With DFT (r2SCAN), we obtain for tetragonal AlZnZr2(1 0 0) surface (space group I4/mmm) (film thickness 4.3 Å) a workfunction of 3.55 eV. With hybrid DFT (HSE06), we obtain for a neutral Sn monovacancy (VSn) in rhombohedral FeLa2O6Sn (space group R-3) (40-atom supercell) (remark: not the ground state) a calculated largest eigenvalue gap in the neighborhood of the Fermi level of 2.885 eV, a calculated occupied-unoccupied gap of 2.885 eV, a total spin magnetic moment of the cell of 20 μ_B and a largest on-site spin moment of 4.218 μ_B. Calculations on a Ge atom occupying a Ga lattice site (GeGa) in orthorhombic GaPt2Sc2 (space group Immm) (substituted fraction x = 1/6) with DFT-PBEsol yield a mean density of states in a window of roughly ±0.4 eV centred on EF of 0.663 states/eV per atom. Calculations on cubic RhSbV(1 1 0) surface (space group F-43m) (film thickness 6.4 Å) with DFT (r2SCAN) yield a magnetization M of 0.35 μ_B/atom. With DFT (LDA), we obtain for hexagonal Al3FeLa3Si2 (space group P-62m) a mean density of states in a window of roughly ±0.2 eV centred on EF of 0.584 states/eV per atom. Calculations on Mg2VO4 (space group Fd-3m) with TM yield a mean density of states in a window of roughly ±0.4 eV centred on EF of 0.365 states/eV per atom, a spin polarization ratio near the Fermi energy of 100 % and a largest on-site spin moment of 0.974 μ_B. With DFT-PBEsol, we obtain for a neutral N monovacancy (VN) in a sheet of INU (24-atom supercell) a total spin magnetic moment of the cell of 18.96 μ_B and a largest on-site spin moment of 1.697 μ_B. Calculations on rhombohedral Ca4S3(10-11) surface (space group R-3m) (film thickness 10.2 Å) with hybrid DFT (HSE06) (remark: doubtful) yield a workfunction of 3.78 eV.